DFT results

Compound	Space group	Theory	Calculated E_gap [eV]
half-Heusler MnPtSn	F-43m	r²SCAN	0.0